Calculated properties

P21/c monoclinic phase of Hf₀.₅Zr₀.₅O₂ with Ca dopants at 3.12% of cation sites and charge-neutralizing O vacancies at 1.56% of sites, on a (111) polar-phase template at +3% epitaxial strain, in its own energetically favored orientation, one Zr₁₆Hf₁₅CaO₆₃ quasirandom configuration / HSE06 on r²SCAN+rVV10 geometries (remark: not checked against measurements) / offset of the highest occupied level from that of the polar Pca2_1 film, aligned at the anions -0.13 eV / conduction band minimum relative to that of the polar Pca21 film (aligned at the anions) -0.12 eV
(Y, Nb)-codoped t-ZrO₂ (P42/nmc) with dopants on 6.25% and 6.25% of cation sites, respectively, on a (001) polar-phase template at 0% epitaxial strain, in its own energetically favored orientation, one Zr₂₈Y₂Nb₂O₆₄ quasirandom configuration / HSE06 on r²SCAN+rVV10 geometries (remark: not checked against measurements) / offset of the highest occupied level from that of the polar Pca2_1 film, aligned at the anions -0.16 eV / conduction band minimum relative to that of the polar Pca21 film (aligned at the anions) 0.03 eV
polar orthorhombic (Pca21) ZrO2 with Sc on 6.25% of the cation sites and compensating vacancies on 1.56% of the O sites, clamped to the polar phase's (111) plane at -2% biaxial strain, in its own lowest orientation, one quasi-random Zr30Sc2O63 cell / HSE06 on r²SCAN+rVV10 geometries (remark: not checked against measurements) / offset of the highest occupied level from that of the polar Pca2_1 film, aligned at the anions 0.00 eV / conduction band minimum relative to that of the polar Pca21 film (aligned at the anions) 0.01 eV
tetragonal P42/nmc ZrO₂ with Ca substituting 3.12% of the cation sites and charge-compensating vacancies on 1.56% of the O sites, on a (001) polar-phase template at +1% epitaxial strain, in its own energetically favored orientation, one Zr₃₁CaO₆₃ quasirandom configuration / HSE06 on r²SCAN+rVV10 geometries (remark: not checked against measurements) / offset of the highest occupied level from that of the polar Pca2_1 film, aligned at the anions -0.10 eV / conduction band minimum relative to that of the polar Pca21 film (aligned at the anions) 0.32 eV
Hf₀.₅Zr₀.₅O₂ + 6.25 at.% Gd (cation basis), orthorhombic Pbca, antipolar, with 1.56% of O sites empty to balance the dopant charge, on a (111) polar-phase template at +3% epitaxial strain, in its own energetically favored orientation, one Hf₁₅Zr₁₅Gd₂O₆₃ quasirandom configuration / HSE06 on r²SCAN+rVV10 geometries (remark: not checked against measurements; 4f levels left out) / offset of the highest occupied level from that of the polar Pca2_1 film, aligned at the anions -0.07 eV / conduction band minimum relative to that of the polar Pca21 film (aligned at the anions) 0.43 eV
polar orthorhombic (Pca21) HfO2 with Ce on 6.25% of the cation sites, clamped to the polar phase's (111) plane at +2% biaxial strain, in its own lowest orientation, one quasi-random Hf30Ce2O64 cell / HSE06 on r²SCAN+rVV10 geometries (remark: not checked against measurements) / offset of the highest occupied level from that of the polar Pca2_1 film, aligned at the anions 0.00 eV / conduction band minimum relative to that of the polar Pca21 film (aligned at the anions) 0.00 eV
antipolar orthorhombic (Pbca) HfO2 with Ca on 3.12% of the cation sites and compensating vacancies on 1.56% of the O sites, clamped to the polar phase's (001) plane at +3% biaxial strain, in its own lowest orientation, one quasi-random Hf31CaO63 cell / HSE06 on r²SCAN+rVV10 geometries (remark: not checked against measurements) / offset of the highest occupied level from that of the polar Pca2_1 film, aligned at the anions -0.09 eV / conduction band minimum relative to that of the polar Pca21 film (aligned at the anions) 0.55 eV
monoclinic (P21/c) Hf0.5Zr0.5O2 with Sc on 6.25% of the cation sites and compensating vacancies on 1.56% of the O sites, clamped to the polar phase's (001) plane at 0% biaxial strain, in its own lowest orientation, one quasi-random Hf15Zr15Sc2O63 cell / HSE06 on r²SCAN+rVV10 geometries (remark: not checked against measurements) / offset of the highest occupied level from that of the polar Pca2_1 film, aligned at the anions -0.08 eV / conduction band minimum relative to that of the polar Pca21 film (aligned at the anions) 0.01 eV